Calculated properties

According to GGA-PBEsol, tetragonal SrAg₂AuGa₄ (I4/mmm) (+3.6% uniaxial strain along [001], other dimensions held) (remark: doubtful) has an energy relative to the unstrained structure of 7.043 meV/atom.